DFT results

According to PBEsol, MnCrPt6 in P4/mmm, no. 123 has a magnetic moment per atom of 0.84 μB/atom.
At the r2SCAN level, Li6LaCeBi4 in C2/m, no. 12 (remark: doubtful: it includes the strain energy of another functional's geometry) shows a formation enthalpy of -0.88 eV per atom.
At the HSE06 level, a substitutional ruthenium impurity at the antimony site in Cu3SbS4 in Pmn2_1, no. 31 (sublattice concentration 1/4) shows a density of electronic states g(E) within roughly 0.4 eV on either side of the Fermi level of 0.189 states/eV per atom.
According to PET-OMAD-S (machine-learned potential), CaCuGa2Si in C2, no. 5 has an average volume per atom of 17.4 Å^3/atom.
At the optB88-vdW level, BaMgAu2Ga in I-4m2, no. 119 shows a density of electronic states g(E) within roughly 0.4 eV on either side of the Fermi level of 0.522 states/eV per atom.
According to r2SCAN, Al5GaAsP5 in R3, no. 146 (remark: doubtful) has an electron effective mass of 0.34 mₑ.
At the PBEsol level, the LaRh2CoGa4 (11-20) surface in R-3m, no. 166 (film 10.4 angstroms in thickness) shows a density of electronic states g(E) within roughly 0.2 eV on either side of the Fermi level of 0.596 states/eV per atom.
According to PBEsol+SOC, Sc2VAlO6 in R3, no. 146 has a maximum local spin moment of 1.731 μ_B and a largest absolute orbital contribution to an atom's magnetic moment of 0.062 μ_B.